{"formula": "CaAl2Se4", "sg": "I422", "xc": "r²SCAN with independent particles and G0W0's gap, at long wavelengths", "long-wavelength birefringence in the independent-particle approximation": 0.095, "long-wavelength refractive index (IPA)": 2.24}
{"formula": "tetradymite-type Hf2PTe2", "xc": "r²SCAN+D4", "volume per atom [Å³ per atom]": 25}